H-covered diamond(001)-2×1, neutral Sn atom on C's site, 1.01 nm² cell | r²SCAN+rVV10 (remark: includes a rearrangement of the surface) | Bader charge of Sn in the fifth subsurface layer 1.77 e
magnesium zinc selenide MgZn3Se4 [P-43m, no. 215], Sn(Se) defect, chemically ordered alloy | r2SCAN (remark: this charge state isn't settled) | tin Bader net charge at a total defect charge of +4 0.95 e | tin Bader net charge at a total defect charge of +3 0.64 e | tin Bader net charge at a total defect charge of +2 0.47 e | tin Bader net charge at a total defect charge of +1 0.00 e | tin Bader net charge at a total defect charge of 0 -0.39 e | tin Bader net charge at a total defect charge of -1 -0.55 e